Task: estimate the DD-RSH-CAM with spin-orbit coupling result for BaSc2ZrSe6 (R-3).
Answer: calculated bandgap 2.03 eV

Task: estimate the r²SCAN result for hexagonal Mn2SbTe (P-6m2, no. 187).
Answer: calculated bandgap 0.00 eV